Simulation summary

compound; space group; theory; result
NiFe2(PO4)2; P21/c; r²SCAN+U; "zz component of the Ni electric-field-gradient tensor in its principal axis system 1.38 ×10²¹ V/m²; asymmetry parameter η of the Ni EFG tensor 0.45; magnitude of e²qQ/h at the Ni site 5.40 MHz; Ni NQR frequency ν_NQR (highest line) 2.79 MHz; zz component of the Fe electric-field-gradient tensor in its principal axis system 16.9 ×10²¹ V/m²; asymmetry parameter η of the Fe EFG tensor 0.38"
MnAl2 intermetallic; Fd-3m; DFT (r2SCAN); "⟨q_Bader⟩(Mn) -1.51 e; ⟨q_Bader⟩(Al) 0.75 e"